Formula, Symmetry, Method, Magnetic moment [μB/atom]
OsMoVTa, P4/nmm, DFT (r2SCAN), 0.00
La₂Te₃, R3̄c, r2SCAN+rVV10, 0.00
Ca₂Rb₃F₇, I4/mmm, DFT (r2SCAN), 0.00
GaBe₃Mn₂, R3̄m, DFT (r2SCAN), 0.00